Computed values

When a Zn atom (neighbours O at 1.91, 1.93, 2.09, 2.14 and 2.35 Å; nearest metal In at 2.96 Å; 2.59 Å from the defect) at interstitial H (charge +1; as a hydroxyl; nearest metals Zn at 2.4 Å, Zn at 2.5 Å, Zn at 2.6 Å, In at 2.7 Å and Zn at 2.9 Å) in am-InGaZnO4 is calculated with HSE06 on r²SCAN geometries (remark: such values missed their lab check; a learned potential made the glass; includes a lasting rearrangement of the glass; the sign means little, as η is near 1), the quadrupole coupling C_Q of ⁶⁷Zn is 16.4 MHz and the field-gradient asymmetry η is 0.95.